First-principles data

interstitial F in amorphous In-Ga-Zn oxide (In:Ga:Zn = 2:1:1), mean over sites by HSE06 + transition-state theory with r2SCAN prefactors (remark: a learned potential made the glass; not checked against measurements; a lower hop is often missed; one hop doesn't show how mobile it is) => log10 of the lowest-barrier hop's rate per second (charge -1, F moves to another place, at 100 °C) -0.3, log10 of the lowest-barrier hop's rate per second (charge -1, F moves to another place, at 250 °C) 3.4, log10 of the lowest-barrier hop's rate per second (charge -1, F moves to another place, at 400 °C) 5.5